Simulation summary

When Ti (10-10)/SrCu2O2 (100) is calculated with r²SCAN+rVV10 with HSE06 band edges (remark: this method failed a lab check: a barrier's change between two metals on one substrate), the electron barrier is 0.944 eV and the hole barrier is 2.15 eV.
We ran r²SCAN+rVV10 with HSE06 band edges on LaCu2 (10-11)/hexagonal GaN (10-10) (remark: this method failed a lab check: a barrier's change between two metals on one substrate) and found that its electron barrier is 1.26 eV and its hole barrier is 1.94 eV.